{"formula": "clean (001)-oriented monoclinic HfO2 surface", "case": "Cl atom (bonded to Si; Cl-Si 2.16 Å) of intact adsorbed Si2Cl6, coverage 0.95 per nm²", "xc": "r2SCAN on r2SCAN+rVV10 geometries", "remark": "the surface is metastable, as it has a lower form; at best metastable, as a reacted form is lower", "Q_Bader of Cl (ground state) [e]": -0.75, "atoms-in-molecules (AIM) charge on Cl with the core vacancy present and its charge counted [e]": 0.00, "number of electrons gained by the adsorbate on core-hole formation from Bader analysis, which overestimates the charge transfer": 0.19}
{"formula": "pristine Ru(0001)", "case": "Cl atom (bonded to 3 Ru of the surface; one of 2 alike) of reacted WCl6 (split into Cl4W (on Ru) and 2 × Cl (on Ru)), coverage 0.99 per nm²", "xc": "r2SCAN on r2SCAN+rVV10 geometries", "remark": "other products may be lower", "Q_Bader of Cl (ground state) [e]": -0.46, "atoms-in-molecules (AIM) charge on Cl with the core vacancy present and its charge counted [e]": -0.01, "number of electrons gained by the adsorbate on core-hole formation from Bader analysis, which overestimates the charge transfer": 0.67, "difference between the highest and lowest initial-state Cl 2p3/2 shifts of like atoms [eV]": 0.06}
{"formula": "pristine Co(0001)", "case": "Cl atom (in Cl3OW; bonded to W, and to 2 Co of the surface) of reacted WOCl4 (split into Cl3OW (on Co) and Cl (on Co)), coverage 1.19 per nm²", "xc": "r2SCAN on r2SCAN+rVV10 geometries", "remark": "other products may be lower", "Q_Bader of Cl (ground state) [e]": -0.56, "atoms-in-molecules (AIM) charge on Cl with the core vacancy present and its charge counted [e]": -0.05, "number of electrons gained by the adsorbate on core-hole formation from Bader analysis, which overestimates the charge transfer": 0.66}
{"formula": "bare β-Si3N4(10-10)", "case": "Cl atom (in Cl2Zr; bonded to Zr) of reacted ZrCl4 (split into Cl2Zr (on N and Si) and 2 × Cl (on Si)), coverage 0.76 per nm²", "xc": "r2SCAN on r2SCAN+rVV10 geometries", "remark": "other products may be lower", "Q_Bader of Cl (ground state) [e]": -0.61, "atoms-in-molecules (AIM) charge on Cl with the core vacancy present and its charge counted [e]": 0.09, "number of electrons gained by the adsorbate on core-hole formation from Bader analysis, which overestimates the charge transfer": 0.36}
{"formula": "TiN(111), with a full layer of NH in the places of the next N", "case": "Cl atom (in ClH2Si; bonded to Si; accepting 2 H bonds from N) of the adsorbed product of the step N-H* + SiH2Cl2 → N-SiH2Cl* + HCl, coverage 1.08 per nm²", "xc": "r2SCAN on r2SCAN+rVV10 geometries", "remark": "an idealized termination; the product may have lower forms; the hole is probably overscreened in this small cell", "atoms-in-molecules (AIM) charge on Cl with the core vacancy present and its charge counted [e]": -0.07, "number of electrons gained by the adsorbate on core-hole formation from Bader analysis, which overestimates the charge transfer": 0.39}
{"formula": "Mo2C (molybdenum hemicarbide)", "sg": "Pbcn, orthorhombic", "case": "Cl trapped at a vacancy of Mo, Cl next to 3 Mo and 4 C, host C displaced off the lattice sites", "xc": "r2SCAN", "partial charge on chlorine from Bader analysis [e]": -0.64, "volume of the Cl atom's Bader basin [Å³]": 15.5}
{"formula": "hydroxyl-terminated wurtzite ZnO(0001) with bridging OH at a surface density of 5.6 nm⁻²", "case": "Cl atom (in Cl2HSi; bonded to Si; Cl-Si 2.11 Å) of reacted SiHCl3 (split into Cl2HSi (on O) and Cl (on Zn)), coverage 0.92 per nm²", "xc": "r2SCAN on r2SCAN+rVV10 geometries", "remark": "the slab has an unscreened polarization field; other products may be lower", "Q_Bader of Cl (ground state) [e]": -0.77, "atoms-in-molecules (AIM) charge on Cl with the core vacancy present and its charge counted [e]": -0.02, "number of electrons gained by the adsorbate on core-hole formation from Bader analysis, which overestimates the charge transfer": 0.16}
{"formula": "GaN(10-10), with one F on each top Ga and one H on each top N", "case": "Cl atom (bonded to Ga of the surface; accepting an H bond from N) of reacted SiMe3Cl (split into C3H9FSi (with F from the slab, with no bond to the surface) and Cl (on Ga)), coverage 1.01 per nm²", "xc": "r2SCAN on r2SCAN+rVV10 geometries", "remark": "other products may be lower", "Q_Bader of Cl (ground state) [e]": -0.59, "atoms-in-molecules (AIM) charge on Cl with the core vacancy present and its charge counted [e]": 0.10, "number of electrons gained by the adsorbate on core-hole formation from Bader analysis, which overestimates the charge transfer": 0.27}
{"formula": "TiSi2 (titanium disilicide)", "sg": "Cmcm, orthorhombic", "case": "Cl trapped at a vacancy of Ti, Cl next to 8 Si", "xc": "r2SCAN", "partial charge on chlorine from Bader analysis [e]": -0.99, "volume of the Cl atom's Bader basin [Å³]": 16.9}